Calculated properties

We ran r2SCAN+rVV10 on Cs2Cu2SnSe4 in Ibam and found that its density is 5.41 g/cm3, its energy relative to competing phases is 13 meV atom⁻¹ and its cohesive energy is 3.46 eV per atom. When AgSc3S4Cl2 in P1 is calculated with DFT-HSE06, the calculated E_gap is 2.59 eV. We ran DFT-HSE06 on HfV10O27 in P1 and found that its calculated E_gap is 2.11 eV. We ran r2SCAN+rVV10 on AgGa5Se8 in P1 and found that its total magnetic moment per atom is 0.00 Bohr magnetons per atom. We ran DFT-r2SCAN on the neutral V_Mg defect in MgIn2SiAs4 in I-42m and found that its vacancy-induced change in total magnetic moment is 1.56 μ_B. When BaHf3N4 in R-3m is calculated with DFT-r2SCAN, the total magnetic moment per atom is 0.00 Bohr magnetons per atom. When TaGaAs in P4/nmm is calculated with DFT-r2SCAN, the cell volume per atom is 16.9 Å3/atom. When Ba3PdV4(PO4)8 in C2/m is calculated with r2SCAN+U, the ΔEf is -2.61 eV per atom. We ran DFT-r2SCAN on the (001) facet of OsIr2 in Cmcm and found that its surface energy per unit area is 2.61 J/m2. When NiSc7S6 in R-3 is calculated with DFT-r2SCAN, the density is 3.76 g/cm3, the energy relative to competing phases is 8 meV atom⁻¹, the cohesive energy is 5.49 eV per atom and the density of states at the Fermi level is 0.31 per eV per atom. When Ta3Sb5O16 in P-1 is calculated with DFT-r2SCAN, the acceptor ionisation energy in the hydrogen-like model is 2.7 meV, the acceptor Bohr radius is 28.7 angstrom, the hydrogenic donor binding energy is 1.1 meV, the orbit radius of a donor electron in the hydrogenic model is 66.6 angstrom and the static dielectric constant for point-charge screening is 101.5. When the (100) facet of GdIn7Se20 in P2_1 is calculated with r2SCAN+rVV10, the surface energy per unit area is 0.27 J/m2. When Be6CdH12 in R-3 is calculated with DFT-HSE06, the calculated smallest direct band-gap energy Eg,dir is 3.43 eV. When RbY2AgSe4 in Cmcm is calculated with DFT-HSE06, the calculated smallest direct band-gap energy Eg,dir is 2.17 eV and the calculated band gap in the presence of spin-orbit coupling is 1.91 eV. When Ba2CdHfO5 in Pmm2 is calculated with DFT-r2SCAN, the cell volume per atom is 16.6 Å3/atom. We ran r2SCAN+U on Sr3Cu2Mo4O16 in P1 and found that its modulus of rigidity is 20 GPa and its tensile modulus is 54 GPa. When Mn11Ge8 in Pnma is calculated with DFT-r2SCAN, the modulus of rigidity is 63 GPa and the tensile modulus is 149 GPa. When NaAsTe in R-3 is calculated with DFT-HSE06, the calculated E_gap is 1.60 eV. We ran r2SCAN+rVV10 on Mg2CdTe3 in Pnnm and found that its B0 is 35 GPa. We ran HSEsol on In32Sn8GeS31 in R3 and found that its ΔEf is -0.57 eV per atom. When ScSBr in Pmmn is calculated with r2SCAN+rVV10, the ΔEf is -2.11 eV per atom. We ran DFT-r2SCAN on the (331) surface of Ni2BeAl in Fm-3m (no spin) and found that its surface energy per unit area is 2.19 J/m2. We ran DFT-r2SCAN on ReCoP in Pnma and found that its cell volume per atom is 11.7 Å3/atom. We ran r2SCAN+rVV10 on CsCuTe in Cmcm and found that its cell volume per atom is 39.2 Å3/atom. When BaSr2Nb6F20 in P2_1/m is calculated with DD-r2SCANH with spin-orbit coupling, the calculated E_gap is 3.45 eV. When orthorhombic BiF3 (ion: F, by: vacancy, directions: 3) is calculated with r2SCAN (on a learned potential's structures, which DFT didn't relax again where its forces were small, with any size correction from that potential's own relaxations) (remark: here with no correction for the supercell's size), the activation barrier for fluorine vacancy migration in three dimensions is 0.33 eV. When HfZr2C2Te in P63/mmc is calculated with DFT-r2SCAN, the ΔEf is -1.02 eV per atom. When the (100) facet of spinel Li2MgMn3O8 is calculated with DFT-r2SCAN, the ionization potential is 5.54 eV. When SrLuCuS3 in Cmcm is calculated with DD-r2SCANH with spin-orbit coupling, the energy by which the lowest direct gap exceeds the band gap with the DD-r2SCANH functional is 0.22 eV. When ThZrN2 in R-3m is calculated with DFT-r2SCAN, the modulus of rigidity is 126 GPa and the tensile modulus is 317 GPa. When SbSCl in R3m is calculated with r2SCAN+rVV10, the total magnetic moment per atom is 0.00 Bohr magnetons per atom. We ran DFT-r2SCAN on BaZrN2 in Pna2_1 and found that its B0 is 85 GPa.